## RbTlRuF6 (space group F-43m), on the lattice of KTlRuF6
SOGGA11 results
degree of spin polarisation around EF: -100 %
max. atomic spin moment ms: 1.494 μ_B

## trigonal AgCu8 (space group P-31m)
GFN1-xTB (tight binding) results
ΔE relative to I4/mmm: -22.51 meV/atom

## Ca3In2O6 (space group I4/mmm)
r2SCAN+rVV10 results
photon energy at which the absorption coefficient reaches 10 μm⁻¹: 4.290 eV
optical reflectivity at a wavelength of 589 nm: 12.15 %
optical constant n at 589 nm: 2.070
k at 589 nm: 0.000
optical constant n at 193 nm: 2.394
k at 193 nm: 0.877

## Sr2CoN2O8 (space group C2/m), at 8 GPa
HSE results
net spin moment: 0.08 μB per atom

## monoclinic Pb3Be3S2Se4 (space group Cm), -0.75% uniaxial strain along [010]
TASK results
hole effective mass (harmonic mean over directions): 0.721 m_e

## Co2Al3 (space group P-3m1)
r²SCAN results
density of states within about 0.2 eV of the Fermi energy: 0.759 states/eV per atom

## rhombohedral Ni4B (space group R-3m)
MS-B86bl results
net spin moment: 0.19 μB per atom

## YInF6 (space group R-3)
r²SCAN results
stiffness matrix element C33: 44.95 GPa
stiffness matrix element C44: 27.91 GPa
VRH Poisson's ratio: -0.122
polycrystalline longitudinal sound velocity: 2.680 km s⁻¹
aggregate shear-wave velocity VS: 1.996 km s⁻¹
elastic Debye temperature θD: 246.8 K

## orthorhombic K2PdS2 (space group Pbam)
PET-OMAD-S (machine-learned potential) results
elastic Debye temperature θD: 249.7 K

## cubic CuIn3 (space group Pm-3m)
LDA results
remark: doubtful: it includes the strain energy of another functional's geometry
ΔE relative to P3m1: 83.29 meV/atom

## orthorhombic HfPtGe (space group Pnma), +1.5% biaxial strain in the (010) plane
vdW-DF3-opt1 results
total energy per atom referenced to zero strain: 6.529 meV/atom
⟨σ∥⟩ (tension positive): 4.092 GPa

## cubic Mo3Mg (space group Pm-3n), on the lattice of Mo3Zn
HSE results
calculated VBM–CBM gap: 0.00 eV